{"formula": "Si dangling bond (backed by one Ge, one O and one Si) with added NH2 near the interface of HfO2/SiO2 on Si0.5Ge0.5(001) strained to Si", "case": "0.6 Å into Si0.5Ge0.5 from interface 1 (top (001) face of Si0.5Ge0.5, in contact with SiO2)", "xc": "HISS", "remark": "one site in one model; the site was built around H, so may be tight; a lower structure may be missing; not checked against measurements", "binding energy (positive if bound) relative to a free NH2 radical (charge 0 before and after) [eV]": 3.99, "binding energy (positive if bound) relative to a free NH2 radical (Fermi level at the VBM of Si0.5Ge0.5) [eV]": 3.93, "binding energy (positive if bound) relative to a free NH2 radical (Fermi level at mid-gap of Si0.5Ge0.5) [eV]": 3.99, "binding energy (positive if bound) relative to a free NH2 radical (Fermi level at the CBM of Si0.5Ge0.5) [eV]": 3.99}
{"formula": "C dangling bond (backed by three Si, a C adatom over a second-layer C) with added NH2 near the interface of SiO2 on the polar faces of 4H-SiC", "case": "a-SiO2, 0.4 Å from interface 1 with the Si-terminated (0001) face of 4H-SiC", "xc": "HISS", "remark": "one site in one model; the site was built around H, so may be tight; a lower structure may be missing; its depth differs with its charge; not checked against measurements", "binding energy (positive if bound) relative to a free NH2 radical (charge 0 before and after) [eV]": 3.72, "binding energy (positive if bound) relative to a free NH2 radical (Fermi level at the CBM of 4H-SiC) [eV]": 3.72}